Computed values

RPBE//r2SCAN+rVV10 gives the reaction HexSH → C6H13* + S* + H* (in which further bonds part too; HexSH = hexanethiol) on bare Mo(110) surface (1.12 nm² cell) (remark: r2SCAN+rVV10 missed its lab check on barriers; crowded by its periodic images) a ΔE‡ (from the adsorbed state) of 1.03 eV and an E_TS relative to the separated reactants of 0.37 eV. ωB97M-V//r2SCAN+rVV10 gives the etch step (*Si)SiCl3 + HCl(g) → *SiH + SiCl4(g) (HCl breaking the last Si-Si back bond; once the site has reacted with 2 HCl) on Si(100)-(2×1):Cl with one Cl on each dimer atom (1.18 nm² cell) (remark: r2SCAN+rVV10 missed its lab check on barriers; a higher saddle may lie on the way; a lower path may exist; includes the strain of a crowded layer; other bonds change too) a ΔE‡ relative to the adsorbed state of 1.95 eV, a transition state energy with respect to the separated reactants of 1.78 eV, a reverse reaction barrier with the products still adsorbed of 3.64 eV and an E_a,overall (largest rise from any state to a later one, incl. desorption) of 1.95 eV. r2SCAN+rVV10 gives the reaction SiHCl(g) → SiHCl* (addition to dangling bonds; the Si atom bridges the two sites) at the two atoms of one dimer (bare Ge and bare Ge) on Cl-terminated Si(001)-(2×1) except at the reaction site (2.36 nm² cell) (remark: this method missed its lab check on barriers; no saddle was found) an activation barrier from the start of the path of 0.00 eV. r2SCAN on r2SCAN+rVV10 geometries predicts that the reaction Si-O + H2O → Si-OH + H-O of one molecule with one Si-O bond in SiOₓ glass (x = 1.75, simulated as Si40O70) (at the bond with the lowest transition state found) (remark: barely checked against measurements; the glass is a bond-switching model; probably about 0.2 eV too low, to judge by coupled cluster on molecules) has a reaction barrier measured from the molecule's most stable state beside the bond of 0.82 eV. ωB97M-V//r2SCAN+rVV10 gives the reaction C2H5O* → C2H4 + OH* at a full inhibitor layer of ethanol (bound by EtOH + OH* → C2H5O* + H2O; 3.4 per nm²) on a-SiO2 with a surface OH coverage of 4.1 per nm² (1.45 nm² cell) (remark: r2SCAN+rVV10 missed its lab check on layers' densities and losses; one patch of a glass that a learned potential made; the slab has a lower form) an activation energy barrier of 2.68 eV, a reaction energy to the adsorbed products of 0.50 eV, a reaction energy with products at infinite separation of 0.93 eV and an E_des of the gaseous product of 0.43 eV. RPBE//r2SCAN+rVV10 gives the reaction N-ZrCl3* + NH3 → N-ZrCl2(NH2)* + HCl (co-reactant's ligand exchange; following N-H* + ZrCl4 → N-ZrCl3* + HCl; the grafted Zr is bonded to one N and three NH2 of the surface) on NH2/NH-terminated β-Si3N4(0001) (6.0 NH2 nm⁻², 6.0 NH nm⁻²) (1.50 nm² cell) (remark: r2SCAN+rVV10 missed its lab check on barriers; the saddle may be that of another motion) a transition-state energy relative to the adsorbed state of 1.33 eV, an E_TS relative to separated reactants of 1.13 eV, a reverse activation energy from an intermediate of 1.19 eV and an E_a,overall incl. desorption (largest energy increase from any state to a later one) of 1.52 eV. optB88-vdW//r2SCAN+rVV10 gives the reaction OH* + EtOH → OEt* + H2O (EtOH = ethanol) on TiN(111) ending in a complete oxygen layer at the would-be nitrogen sites, with every third O atom bonded to H (0.93 nm² cell) (remark: r2SCAN+rVV10 missed its lab check on barriers) a ΔE‡ (from the adsorbed state) of 2.37 eV and an E_TS relative to the separated reactants of 1.53 eV. HSE06-D3(BJ)//r2SCAN+rVV10 gives the reaction O-H* + SiMe2(NMe2)2 → O-SiMe2(NMe2)* + HNMe2 (first ligand exchange) on monoclinic HfO2(-111) ALD starting surface with 2.3 terminal hydroxyls and 2.3 bridging hydroxyls (OH) per nm² (1.31 nm² cell) (remark: r2SCAN+rVV10 missed its lab check on barriers; a higher saddle may lie on the way; a lower path may exist; the barrier may be largely the molecule's release from another site) a transition-state energy relative to the adsorbed state of 1.05 eV, an E_TS relative to separated reactants of -0.42 eV and an E_a,overall incl. desorption (largest energy increase from any state to a later one) of 1.05 eV. RPBE//r2SCAN+rVV10 predicts that the reaction Ti(NMe2)4 → Ti(NMe2)3* + NMe2* (dissociative adsorption) on bare Ru(0001) (1.01 nm² cell) (remark: r2SCAN+rVV10 missed its lab check on barriers) has a transition-state energy relative to the adsorbed state of 0.80 eV, an E_TS relative to separated reactants of 1.35 eV, an energy barrier of the reverse step of 0.21 eV and an energetic span δE, max(E_j − E_i) with state j after state i of 1.35 eV. r2SCAN+rVV10 predicts that the ligand transfer F* + HBr → Br* + HF, which hands Br to a top Al atom (originally bonded to 3 O and 3 F) on fluorinated α-Al2O3 (0001) surface with an F coverage of 15.3 nm⁻² (1.37 nm² cell) (remark: this method missed its lab check on barriers; a lower path may exist) has a ΔE‡ relative to the adsorbed state of 3.45 eV, a transition state energy with respect to the separated reactants of 3.29 eV, a reverse activation energy from an intermediate of 2.04 eV and an E_a,overall (largest rise from any state to a later one, incl. desorption) of 3.45 eV. rev-vdW-DF2//r2SCAN+rVV10 gives the ligand transfer F* + Hhfac → hfac* + HF, which hands hfac to a top La atom (originally bonded to 9 F) on LaF3(0001) (1.33 nm² cell) (remark: r2SCAN+rVV10 missed its lab check on barriers; the barrier may be largely the molecule's release from another site; the saddle may be that of another motion) a ΔE‡ relative to the adsorbed state of 0.78 eV, a transition state energy with respect to the separated reactants of -0.12 eV and a reverse reaction barrier with the products still adsorbed of 0.02 eV. RPBE//r2SCAN+rVV10 predicts that the etch step HBr(g) → Br (on 1 Co and 1 Si) + H (on 1 Co and 1 Si) (HBr breaking its H-Br bond) on clean CoSi2(111) surface terminated by a Si-Co-Si trilayer (1.10 nm² cell) (remark: not checked against measurements) has a ΔE‡ relative to the adsorbed state of 0.28 eV, a transition state energy with respect to the separated reactants of 0.30 eV and an E_b,rev of 1.45 eV. r2SCAN+rVV10 predicts that the reaction O-H* + ZrCl4 → O-ZrCl3* + HCl (first ligand exchange) on Ge(100)-2×1 covered by OH and H (one each per dimer), same-side OH arrangement along the dimer row (1.28 nm² cell) (remark: this method missed its lab check on barriers) has a transition-state energy relative to the adsorbed state of 0.86 eV, an E_TS relative to separated reactants of -0.77 eV, a reverse activation barrier measured from the adsorbed final state of 0.08 eV and an E_a,overall incl. desorption (largest energy increase from any state to a later one) of 0.94 eV. r2SCAN+rVV10 gives the etch step *WOF2 + *F → WOF3(g) (the W is an adatom, and takes F from the terrace) on W(110) with 8.0 F per nm² on its terrace (1.13 nm² cell) (remark: not checked against measurements; a higher saddle may lie on the way; the saddle may be that of another motion) an activation energy E_a of 0.72 eV and a reverse reaction barrier with the products still adsorbed of 0.77 eV. HSE06-D3(BJ)//r2SCAN+rVV10 predicts that the reaction As (adatom) + P (top layer) → As (top layer) + P (adatom) (an adatom's exchange into the top layer) on clean GaP(110) surface (1.25 nm² cell) (remark: not checked against measurements; a lower path may exist) has a reaction barrier of 1.15 eV and an energy barrier of the reverse step of 0.70 eV. RPBE//r2SCAN+rVV10 gives the etch step CH3Cl(g) → CH3 (on 1 O) + Cl (on 1 Zr) (CH3Cl breaking its C-Cl bond) on clean monoclinic ZrO2(-111) surface (1.33 nm² cell) (remark: not checked against measurements) a ΔE‡ relative to the adsorbed state of 1.43 eV, a transition state energy with respect to the separated reactants of 1.52 eV, an E_b,rev of 2.11 eV and a highest overall barrier between any state and a later state on the energy profile of 1.52 eV. HSE06-D3(BJ)//r2SCAN+rVV10 predicts that the reaction SiH2Cl2(g) → SiH2Cl* + Cl* (dissociative adsorption) at the two atoms of one dimer (bare Si and bare Si) on otherwise H-covered Si(001)-2×1, with one C atom just under the site (2.36 nm² cell) (remark: r2SCAN+rVV10 missed its lab check on barriers) has a transition-state energy relative to the adsorbed state of 0.00 eV, an E_TS relative to separated reactants of -0.63 eV, an energy barrier of the reverse step of 2.08 eV and an energetic span δE, max(E_j − E_i) with state j after state i of 0.00 eV. rev-vdW-DF2//r2SCAN+rVV10 predicts that the reaction N-H* + HfI4 → N-HfI3* + HI on NH2/NH3-terminated AlN(0001), with NH2 on 3/4 and NH3 on 1/4 of the topmost Al atoms (1.00 nm² cell) (remark: r2SCAN+rVV10 missed its lab check on barriers; the polar slab has an unscreened field) has a ΔE‡ (from the adsorbed state) of 0.44 eV and an E_TS relative to the separated reactants of -0.89 eV. r2SCAN+rVV10 gives the reaction Si-O + HF → Si-F + H-O of one molecule with one Si-O bond in Hf2Si2O5N2 (amorphous) (at one 1.59 Å bond picked as typical, with the attacked Si bonded to 2 O and 2 N, and the leaving O to 1 Si and 1 Hf at an angle of 171° to the bond) (remark: barely checked against measurements; a learned potential made the glass; other bonds change too; probably about 0.2 eV too low, to judge by coupled cluster on molecules; the search is unsure in glasses with a metal; includes the molecule's move from another atom, where it may react more easily; the attacked bond doesn't fully break) a reaction barrier measured from the molecule's most stable state beside the bond of 1.43 eV. ωB97M-V//r2SCAN+rVV10 predicts that the reaction NH3(g) → NH2* + H* (dissociative adsorption; NH2 goes to the Ga atom and H to the N atom) at two bonded surface atoms (bare Ga and bare N) on clean GaN(11-20) surface (1.14 nm² cell) (remark: r2SCAN+rVV10 missed its lab check on barriers) has a transition-state energy relative to the adsorbed state of 1.47 eV, an E_TS relative to separated reactants of -0.26 eV and an energy barrier of the reverse step of 1.15 eV. ωB97M-V//r2SCAN+rVV10 predicts that the ligand transfer F* + SiHCl(CH3)2 → Cl* + SiHF(CH3)2, which hands Cl to a top Al atom (originally bonded to 4 F and 2 O) on a-AlOF (1.39 nm² cell) (remark: r2SCAN+rVV10 missed its lab check on barriers; one site of one small amorphous model; the starting site has a lower form) has a ΔE‡ relative to the adsorbed state of 1.09 eV, a transition state energy with respect to the separated reactants of 0.30 eV, a reverse reaction barrier with the products still adsorbed of 1.55 eV and an E_a,overall (largest rise from any state to a later one, incl. desorption) of 1.15 eV.